First-principles data

HSE06 hybrid DFT gives the (11-3) surface of Zn2TeSe [Cm] (ending in Zn2TeSe over Zn2TeSe, from the bulk band edges) an ionisation energy of 5.76 eV.
r2SCAN meta-GGA gives Sr7In3O2(001) [Cmmm] (top layer Sr2In3, then Sr5O2) a work function of 3.09 eV.
CCSD(T) embedded in RPA+ gives Zn migration by the interstitial mechanism in BAs (zinc-blende, charge +2) (remark: The region's orbitals weren't clearly set apart from the rest in both structures, so the two regions may not be alike; The program warned of embedding_orbital_count_uncertain; this method missed its lab check) a ΔEm for three-dimensional migration of 1.41 eV.
HSE06 hybrid DFT predicts that the (010) surface of Mg2PdO4 [Cmmm] (ending in O over 2 Mg, from the bulk band edges) has an ionisation energy of 6.78 eV.